| crystal | symmetry | functional | result |
|---|---|---|---|
| SrCmVO4 | Aem2 | r2SCAN+U | effective density of valence states at 300 K 3.8e+20 per cm³; distance to the next valence band of its spin 0.00 eV; distance to the valence top of the other spin 1.73 eV |
| Tl2MgSnSe4 | I-42m | r2SCAN+rVV10 | electron density of states mass 0.39 m_e; effective density of conduction states at 300 K 6.2e+18 per cm³; distance to the next conduction band 1.21 eV; hole mass 0.50 m_e; hole density of states mass 0.70 m_e; effective density of valence states at 300 K 1.5e+19 per cm³ |